Computed values

According to MACE-MPA-0 (machine-learned potential), the tetragonal intermetallic V5Cr4 (100) surface in I4/mmm, tetragonal (8.7 Å film) has a surface energy per unit area of 3.5 J/m^2.

At the HSE06+D3(BJ) level, an arsenic-on-sulfur substitution (site 1 of 5) in monoclinic tin platinum sulfide Sn3Pt2S10 in C2/m, monoclinic (1 in 30) (remark: doubtful: it includes the strain energy of another functional's geometry) shows a substitutional energy of 2.4 eV.

At the DFT (LDA) level, a gallium-on-germanium substitution (site 1 of 2) in monoclinic Ag4CdGe2S7 in Cc, monoclinic (1 in 4) shows a theoretical widest band gap in the vicinity of the Fermi level of 0.541 eV and a theoretical gap between the highest occupied and lowest unoccupied levels of 0.000 eV.

At the HISS level, rhombohedral Y8ZnTe4Se3 in R-3m, rhombohedral shows an electronic density of states near the Fermi level (within about 0.4 eV) of 0.343 states/eV per atom.